Simulation summary

According to r²SCAN on HSE06 geometries, a substitutional Ag impurity at the Al site in aluminum nitride AlN (charge +1, spin 3/2, about C3v symmetry, nucleus: Al with 4 N at 1.87 to 1.89 Å, 3.17 Å from the atom with the most spin, mean of 6 alike) has a ²⁷Al nuclear quadrupole coupling constant (NQCC) of -2.84 MHz and a Voronoi atomic spin population ρ of 0.003 electrons.
According to r²SCAN on HSE06 geometries, a substitutional Tc impurity at the Al site in α-Al2O3 (charge +2, spin 1, about C1 symmetry, nucleus: Al with 6 O at 1.84 to 1.96 Å, 3.32 Å from the atom with the most spin) has a ²⁷Al nuclear quadrupole coupling constant (NQCC) of -2.13 MHz and a Voronoi atomic spin population ρ of 0.006 electrons.